Calculated properties

compound & symmetry & case & functional & remark & conduction band minimum below the vacuum level [eV] & experiment \\
\hline
CuAlNCl(112̄0) surface & P3m1 & d_slab = 6.5 Å & DFT (PBE) & - & 3.78 & - \\
SrH₂(110) surface & Fm3̄m & d_slab = 10.4 Å & DFT (PBE) & - & 1.80 & - \\
rock salt RbBr(001) surface & Fm3̄m & d_slab = 6.8 Å & hybrid DFT (HSE06) & - & 1.26 & - \\
Bi₂Sb₂SeTe₅ & Cm & two-dimensional structure, 1L & r²SCAN+rVV10+SOC & - & 4.79 & - \\
GaAlP₂(100) surface & Pmn2₁ & d_slab = 5.8 Å & DFT (PBEsol) & - & 4.61 & - \\
Al₂GaP₂As(112̄0) surface & P3m1 & d_slab = 5.9 Å & PBEsol+D3(BJ) & - & 5.06 & - \\
Mg₃ZnO₄(112̄0) surface & R3̄m & d_slab = 7.5 Å & DFT (r2SCAN) & - & 2.89 & - \\
AuCu₃OS(112̄0) surface & R3m & d_slab = 9.8 Å & DFT (PBE) & - & 4.37 & - \\
HgZnS₂(112̄0) surface & P3m1 & d_slab = 5.9 Å & DFT-LDA & - & 3.87 & - \\
rhombohedral Bi2Se3 & R-3m & sheet, 3 layers & r²SCAN+D3(BJ) & - & 5.06 & - \\
InSb₃Se₃S₃ & - & two-dimensional structure & rev-vdW-DF2 & doubtful & 4.57 & - \\
wurtzite AlP & P63mc & (10-10) surface, 16.7 Å film & DFT (PBEsol) & - & 3.99 & - \\
SnPtSe₄ & C2/m & two-dimensional structure, 3-layer & DFT (PBE) & - & 4.88 & - \\
antifluorite Na₂Se(110) surface & - & d_slab = 9.7 Å & DFT (PBE) & - & 2.59 & - \\
TiSnO₄(010) surface & Cmmm & d_slab = 10.1 Å & DFT (PBEsol) & - & 5.86 & - \\
galena (PbS) & - & (001) surface, d_slab = 8.8 Å & DFT (PBEsol) & - & 3.58 & PbS (Fm-3m): electron affinity 4.6 eV (300 K) \\